Simulation summary

At the r2SCAN level, Ag5Sn (C2) (-3% biaxial strain in the (100) plane) shows a longest center-to-vertex distance in the Sn coordination polyhedron of 3.033 Å and an out-of-plane strain ε<sub>⊥</sub> for the (100) orientation of 4.094 %.
At the r2SCAN level, monoclinic Au3 Bi1 Sb2 Sn6 (#12) (uniaxially strained by +1.5% along [001]) shows a longest center-to-vertex distance in the Sn coordination polyhedron of 3.146 Å.
At the r²SCAN+rVV10 level, orthorhombic tin monoxide (#29) (pressure: 2 GPa) shows a longest center-to-vertex distance in the Sn coordination polyhedron of 2.114 Å and a volume change of -7.428 %.
According to r²SCAN+rVV10, monoclinic O3 Sn1 Ti1 (#11) ((010) plane strained biaxially by +2.4%) has a longest center-to-vertex distance in the Sn coordination polyhedron of 2.233 Å and an out-of-plane strain ε<sub>⊥</sub> for the (010) orientation of -1.080 %.
According to r2SCAN, triclinic Al1 Na1 Se3 Sn1 Te1 (#1) (pressure: 2 GPa) has a longest center-to-vertex distance in the Sn coordination polyhedron of 2.721 Å and a volume change of -8.422 %.
According to r2SCAN, monoclinic C3 Si3 Sn2 (#6) ((100) plane strained biaxially by +0.5%) has a longest center-to-vertex distance in the Sn coordination polyhedron of 3.371 Å and an out-of-plane strain ε<sub>⊥</sub> for the (100) orientation of -0.326 %.
According to r2SCAN, monoclinic Ca2 O8 Sn3 (#12) (uniaxially strained by -1% along [010]) has a longest center-to-vertex distance in the Sn coordination polyhedron of 2.151 Å and an average transverse strain of 0.306 %.
According to HSE06, monoclinic Ca2 O10 Si1 Sn1 Ti2 (#5) ((010) plane strained biaxially by +1.5%) has a longest center-to-vertex distance in the Sn coordination polyhedron of 1.926 Å and an out-of-plane strain ε<sub>⊥</sub> for the (010) orientation of -0.994 %.